Q: What does DFT-PBEsol give for InAlP2 (space group P-4m2)?
A: The compression modulus is 76 GPa.

Q: What does DFT-PBEsol give for Mg6SbAs3 (space group No. 8)?
A: The compression modulus is 53 GPa.